Calculated properties

1. Al$_8$Fe$_4$Zr [I4/mmm, no. 139]: DFT (r2SCAN) shear modulus of elasticity 95 GPa, modulus of elasticity 228 GPa
2. MoW$_3$V$_2$O$_{17}$ [P$\bar{1}$, no. 2]: DFT (r2SCAN) shear modulus of elasticity 37 GPa, modulus of elasticity 84 GPa
3. Ga$_3$InSb$_3$As [P6$_3$mc, no. 186]: r2SCAN+rVV10 shear modulus of elasticity 32 GPa, modulus of elasticity 81 GPa
4. RuPdAl2 [Pmma]: DFT (r2SCAN) shear modulus of elasticity 98 GPa, modulus of elasticity 252 GPa
5. Rh$_3$Ni$_2$Ca [P6/mmm, no. 191]: DFT (r2SCAN) shear modulus of elasticity 77 GPa, modulus of elasticity 199 GPa
6. Al$_2$ZnRu$_3$Ti$_6$ [I4/mmm, no. 139]: DFT (r2SCAN) shear modulus of elasticity 45 GPa, modulus of elasticity 124 GPa
7. PtCo [I4$_1$/amd, no. 141]: DFT (r2SCAN) shear modulus of elasticity 88 GPa, modulus of elasticity 233 GPa; vs observed: PtCo (phase not stated): Young's modulus 196.13 GPa (tempered after quenching, partly ordered)
8. Al$_{17}$ZnTiAs$_{19}$ [P1, no. 1]: r2SCAN+rVV10 shear modulus of elasticity 40 GPa, modulus of elasticity 101 GPa
9. MoMgLa$_2$O$_6$ [P2$_1$/c, no. 14]: r2SCAN+U shear modulus of elasticity 72 GPa, modulus of elasticity 186 GPa
10. Zn$_2$MgTe$_2$Se [P3m1, no. 156]: r2SCAN+rVV10 shear modulus of elasticity 22 GPa, modulus of elasticity 57 GPa
11. Ga$_4$Zn$_3$CdSb$_4$Te$_4$ [Cm, no. 8]: r2SCAN+rVV10 shear modulus of elasticity 27 GPa, modulus of elasticity 69 GPa
12. W$_7$KSi$_6$N$_{18}$ [C2/m, no. 12]: DFT (r2SCAN) shear modulus of elasticity 66 GPa, modulus of elasticity 166 GPa
13. NaMo2O5 [P-1]: DFT (r2SCAN) shear modulus of elasticity 66 GPa, modulus of elasticity 167 GPa
14. Nd$_3$AsSe$_3$ [R3c, no. 161]: r2SCAN+rVV10 shear modulus of elasticity 43 GPa, modulus of elasticity 109 GPa
15. Al$_8$Co$_2$ZrHfSb$_4$ [I4/mmm, no. 139]: DFT (r2SCAN) shear modulus of elasticity 52 GPa, modulus of elasticity 130 GPa
16. In$_7$Pd$_{16}$La$_6$ [Fm$\bar{3}$m, no. 225]: DFT (r2SCAN) shear modulus of elasticity 28 GPa, modulus of elasticity 78 GPa
17. HfZr2Ni2 [C2/m]: DFT (r2SCAN) shear modulus of elasticity 41 GPa, modulus of elasticity 110 GPa
18. Sc18Co8Ga4GeSi [P4/mmm]: DFT (r2SCAN) shear modulus of elasticity 49 GPa, modulus of elasticity 124 GPa
19. SnAl$_4$InRh$_6$ [Immm, no. 71]: DFT (r2SCAN) shear modulus of elasticity 93 GPa, modulus of elasticity 240 GPa
20. B2 BeNi: DFT (r2SCAN) shear modulus of elasticity 70 GPa, modulus of elasticity 188 GPa; vs observed: Young's modulus 186 GPa (B2)
21. Rb2ZrSb2Te6 [C2/m]: r2SCAN+rVV10 shear modulus of elasticity 15 GPa, modulus of elasticity 37 GPa
22. orthorhombic YMnO3 [Pnma]: r2SCAN+U shear modulus of elasticity 78 GPa, modulus of elasticity 204 GPa
23. PbTi$_3$C$_2$ [P6$_3$/mmc, no. 194]: DFT (r2SCAN) shear modulus of elasticity 104 GPa, modulus of elasticity 256 GPa
24. Bi7Cu8GeS16 [Pm]: DFT (r2SCAN) shear modulus of elasticity 25 GPa, modulus of elasticity 65 GPa